We ran PBEsol on r2SCAN geometries on interstitial Rh (Rhᵢ) diffusion in CZr (Fm3̄m, cubic) (remark: not checked against measurements) and found that its migration energy for three-dimensional diffusion is 1.60 eV, its highest saddle-point energy along the Rh diffusion path relative to bulk Rh is 7.85 eV, its energy of the true interstitial relative to the lowest-energy configuration, in which it occupies a host site is 1.08 eV and its interstitial migration energy Em along a path that never takes a substitutional site is 0.53 eV.
When interstitial vanadium diffusion in CoSi₂ (Fm3̄m, cubic) is calculated with DFT (r2SCAN) (remark: not checked against measurements), the migration energy for three-dimensional diffusion is 3.34 eV and the highest saddle-point energy along the V diffusion path relative to bulk V is 2.40 eV.
When Co migration by the interstitial mechanism in NiSi2 (Fm-3m) is calculated with PBEsol on r2SCAN geometries (remark: not checked against measurements), the migration energy for three-dimensional diffusion is 2.81 eV, the highest saddle-point energy along the Co diffusion path relative to bulk Co is 2.73 eV, the energy of the true interstitial relative to the lowest-energy configuration, in which it occupies a host site is 0.46 eV and the interstitial migration energy Em along a path that never takes a substitutional site is 5.69 eV.
When diffusion of the Ti self-interstitial in bulk rock-salt TiN is calculated with DFT (PBEsol) (remark: not checked against measurements), the energy barrier for migration is 0.09 eV.